[r2SCAN] Al2 Fe3 V1 [Cmmm]: shear modulus = 91 GPa, Young's modulus = 214 GPa
[r2SCAN+U] ScGa3O6 [R3]: shear modulus = 92 GPa, Young's modulus = 242 GPa
[r2SCAN] Pd3 Tl1 [Pm3̄m]: shear modulus = 23 GPa, Young's modulus = 65 GPa
[r2SCAN+rVV10] Ag1 Bi2 Te4 [R3̄m]: shear modulus = 9 GPa, Young's modulus = 24 GPa
[r2SCAN+rVV10] Cl1 Mg2 N1 [R3̄m]: shear modulus = 57 GPa, Young's modulus = 142 GPa
[r2SCAN] La1 Na1 Pb2 [P4/mmm]: shear modulus = 24 GPa, Young's modulus = 62 GPa
[r2SCAN+rVV10] cubic antiperovskite Ca₃AsN: shear modulus = 58.3 GPa, Young's modulus = 136 GPa
[r2SCAN+rVV10] Sc4 Se1 Te3 [Cmmm]: shear modulus = 34 GPa, Young's modulus = 89 GPa